Compound; System; Functional; Remark; Transition-state energy minus the sum of the isolated reactant energies [eV]
α-cristobalite SiO2(101) with 4.9 single silanols per nm²; "etch step (*O)SnF3 + HF(g) + H2O(g) → *OH + H2O(g) + SnF4(g) (HF breaking the last Sn-O back bond, with H2O as the proton's relay; once the site has reacted with 2 HF; Sn in place of the reacting Si atom; the site also has a dative bond to *OH), 1.63 nm² cell"; rev-vdW-DF2//r2SCAN+rVV10; "r2SCAN+rVV10 missed its lab check on barriers; a barrierless path may exist; a higher saddle may lie on the way; the saddle covers only a later part of the step"; -0.46